Calculations on SnLi$_2$TeO$_6$ (#34) with r2SCAN yield a frequency of the most intense IR-active phonon of 250 cm⁻¹, a maximum IR mode intensity of 709 km/mol, a total infrared absorption intensity of 6496 km/mol and a frequency of the highest polar LO mode of 785 cm⁻¹.
Calculations on Zn$_3$LaAs$_3$ (#62) (at 300 K) with r2SCAN yield a median phonon MFP for thermal transport of 30 nm, a median speed of heat-carrying phonons of 2.1 km s⁻¹ and a median phonon scattering time for heat-carrying modes of 12 ps.
With r2SCAN, we obtain for rock-salt yttrium bismuthide (#225) a phonon energy at which the cumulative resistivity at 77 K reaches 50% of its total of 17 meV.
With r2SCAN+rVV10, we obtain for AsSBr (#14) (at 300 K) a cubic-to-harmonic force ratio in percent at classical thermal displacements of 16, a percentage share of four-phonon interactions in the scattering of heat-conducting phonons of 12 and a percent of lattice heat conduction due to interband phonon tunneling of 7.
With HSE06+SOC, we obtain for holes in BaSrCaMgSi2O8 (P3m1) a maximum power factor per unit relaxation time (PF/τ) at room temperature of 23 ×10¹⁰ W/(m K² s), a maximum power factor per unit relaxation time (PF/τ) at 600 K of 32 ×10¹⁰ W/(m K² s) and a maximum power factor per unit relaxation time (PF/τ) at 900 K of 36 ×10¹⁰ W/(m K² s).
With r2SCAN, we obtain for InScMnS$_4$ (#74) a r.m.s. amplitude of vibration of manganese parallel to the a axis at 298 K of 0.116 Å, a u$_{rms}$(Mn) along b at 298 K of 0.121 Å, a root-mean-square displacement of manganese along the c axis at 298 K of 0.128 Å, a r.m.s. amplitude of vibration of scandium parallel to the a axis at 298 K of 0.104 Å, a u$_{rms}$(Sc) along b at 298 K of 0.097 Å and a root-mean-square displacement of scandium along the c axis at 298 K of 0.105 Å.
With r2SCAN+U, we obtain for CoTa2O6 (P42/mnm) (at 300 K) a lattice thermal conductivity of 6.2 W m⁻¹ K⁻¹, an isotope-pure lattice thermal conductivity (LTC) of 6.2 W m⁻¹ K⁻¹, a lattice contribution to the thermal conductivity with 100 nm grains of 4.5 W m⁻¹ K⁻¹, a lattice thermal diffusivity (D$_{lat}$) of 2.2 mm²/s, a C$_V$ of 2.75 MJ/(m³ K) and a heat-capacity-weighted anharmonic phonon linewidth as a percentage of frequency of 3.1.
Calculations on BaTiGe2O7 (C2) with r2SCAN (remark: without LO-TO splitting) yield an ω$_{max}$(Γ) of 860 cm⁻¹.
Calculations on CB electrons in Pd$_3$NiS$_4$ (#84) with r2SCAN+SOC (remark: The undoped crystal's own electrons and holes change the coefficient by 10 μV/K or more up to 10¹⁸ per cm³ at 300 K, up to 10¹⁹ at 600 K and up to 10²⁰ at 900 K, and the second set's often at heavier doping and lower temperature too. Those values hang on the gap, and on giving electrons and holes the same relaxation time. r2SCAN usually makes a gap too narrow. HSE06 gives these bands a gap of 1.06 eV) yield a thermopower S with 1e+18 carriers/cm³ at 900 K of -195 uV/K, a thermopower S with 1e+19 carriers/cm³ at 900 K of -197 uV/K, a thermopower S with 1e+20 carriers/cm³ at 900 K of -187 uV/K and a thermopower S with 1e+21 carriers/cm³ at 900 K of -101 uV/K.
Calculations on Ga5As3S3 (Pmm2) with r2SCAN yield an electron polaron coupling constant α of 0.298, an electron polaron stabilization energy of 9.8 meV, an electron polaron effective mass of 0.16 m₀, a Fröhlich electron-phonon coupling parameter for holes of 0.483, a binding energy E$_{pol}$ of a hole polaron of 17 meV and a hole polaron effective mass of 0.35 m₀.
With r2SCAN+rVV10, we obtain for r-BN (R3m) (at 300 K) a median group velocity of heat-carrying phonons along the direction of lowest thermal conductivity of 3.5 km s⁻¹ and a median relaxation time of heat-carrying phonons along the lowest-κ direction of 27 ps.
Calculations on CB electrons in Ba$_3$Si$_4$ (#136) with r2SCAN+SOC (remark: The undoped crystal's own electrons and holes change the coefficient by 10 μV/K or more up to 10¹⁹ per cm³ at 300 K, up to 10²⁰ at 600 K and up to 10²⁰ at 900 K, and the second set's often at heavier doping and lower temperature too. Those values hang on the gap, and on giving electrons and holes the same relaxation time. r2SCAN usually makes a gap too narrow. HSE06 gives these bands a gap of 0.33 eV) yield a maximum power factor per unit relaxation time (PF/τ) at room temperature of 13 ×10¹⁰ W/(m K² s), a maximum power factor per unit relaxation time (PF/τ) at 600 K of 27 ×10¹⁰ W/(m K² s) and a maximum power factor per unit relaxation time (PF/τ) at 900 K of 36 ×10¹⁰ W/(m K² s).
With r2SCAN, we obtain for Ti3TaAl2C2 (P3m1) an energy of the highest-frequency phonon mode of 87 meV.
With r2SCAN+U, we obtain for CuNiP2O7 (C2) a mean on-site force constant Φ$_{ii}$ of Cu of 148 N/m, a mean on-site force constant Φ$_{ii}$ of Ni of 206 N/m, a mean on-site force constant Φ$_{ii}$ of P of 991 N/m and a mean on-site force constant Φ$_{ii}$ of O of 369 N/m.
Calculations on IrRuSrO$_6$ (#149) with r2SCAN and HSE06 yield a static dielectric constant of 15.
Calculations on MgRuSn4 (I4/mcm) with HSE06+SOC yield a thermopower S (undoped, T = 300 K) of 6 uV/K, a thermopower S (undoped, T = 600 K) of 3 uV/K and a thermopower S (undoped, T = 900 K) of 1 uV/K.